crystal	symmetry	functional	calculated widest gap near the Fermi level [eV]	calculated gap between filled and empty levels [eV]
Lu₂O₇TaY	Cmcm, no. 63	r²SCAN	3.803	3.803